[optB86b-vdW] BaCaF4 in I41/amd (remark: doubtful: it includes the strain energy of another functional's geometry): heat of formation = -4.05 eV per atom
[PET-OMat-S (machine-learned potential)] A15 V3Ge: highest Gamma-point phonon wavenumber of the calculated cell = 253.0 cm^-1
[PBEsol+U] Cd3ZnS3Te in R3m: volume = 25.3 A^3/atom
[PBEsol] TiTaN2 in P-3m1, at the lattice parameters of HfTaN2: ⟨d_NN⟩ = 2.241 Å, average distance from the Ti site to its 6 nearest neighbors = 2.232 Å